PBEsol gives adsorbed atomic C on the (110) surface of W (space group Im-3m) (unreconstructed, with the step along [1-11], on the vicinal (5 4 -1) surface with terraces 11.6 Å wide, one C per 8.2 Å of step, with C at the step, bonded to 1 W of the step's edge and 2 W of the terrace) (remark: converged only to about 0.04 eV) a change in work function (Φ − Φ_clean) of 0.16 eV.
PBEsol predicts that the solute Bi on the (100) surface of copper (space group Fm3̄m) (stepped (9 1̄ 1) surface without reconstruction, 11.4 Å terraces, steps parallel to [011], one step-edge Cu replaced by Bi every 7.6 Å along the step) (remark: converged only to about 0.04 eV) has a change in work function (Φ − Φ_clean) of -0.09 eV.
PBEsol gives adsorbed atomic Cl on the (110) surface of nickel monoaluminide (space group Pm3̄m) (unreconstructed vicinal (5 4 1̄) surface, step along [11̄1], 10.5 Å terraces, one Cl per 9.9 Å of step, Cl at mid-terrace bonded to 1 terrace Al and 2 terrace Ni) (remark: converged only to about 0.04 eV) a change in the work function from the clean surface's, the lower of its 2 distinct values of -0.07 eV and a work function shift with respect to the clean surface, the higher of 2 distinct values of -0.04 eV.
PBEsol predicts that adsorbed atomic Br on the (0001) surface of Ru (space group P63/mmc) (unreconstructed, with the A step (close-packed, with a square microfacet), on the vicinal (01-19) surface with terraces 10.5 Å wide on average, between A and B steps in turn, one Br per 8.1 Å of step, with Br in the terrace's middle, in an fcc hollow, bonded to 3 Ru of the terrace) (remark: converged only to about 0.04 eV) has a change in work function (Φ − Φ_clean) of -0.09 eV.